Hg2NCl (space group P63/mmc, #194) / DSH+SOC / calculated smallest direct gap: 3.724 eV
KLiTlP (space group R3m, #160) / PBEsol / calculated smallest direct gap: 1.015 eV
KBaP (space group F-43m), -2.4% biaxial strain in the (110) plane / AK13 / calculated smallest direct gap: 3.273 eV
Ag2SnS2Te (space group Cmc21), +1.5% uniaxial strain along [100], other dimensions held / HSE06 / calculated smallest direct gap: 1.199 eV / strain energy: 1.107 meV per atom / uniaxial stress (+ tensile, − compressive): 0.920 GPa
CsMgBiBr6 (space group P-31c, #163) / HSE06 / calculated smallest direct gap: 4.544 eV / m_h* (harmonic average over directions): 7.285 m₀
chalcopyrite CdSiAs2 (space group I-42d), -1.5% biaxial strain in the (100) plane / HSE06 / calculated smallest direct gap: 1.560 eV / m_h* (harmonic average over directions): 0.185 m₀ / strain energy: 3.810 meV per atom / half-trace of the in-plane stress tensor (compression negative): -1.609 GPa; vs experiment: unstrained CdSiAs2 (chalcopyrite, I-42d): band gap = 1.55 eV (298 K, direct)
Ir8Te5S7 (space group P1, #1), +1.2% (001) biaxial strain / PBE0-1/3 / calculated smallest direct gap: 1.674 eV / median of the optical transition energies: 4.471 eV
RbScTe2 (space group P63/mmc) / evGW@r²SCAN / calculated smallest direct gap: 3.277 eV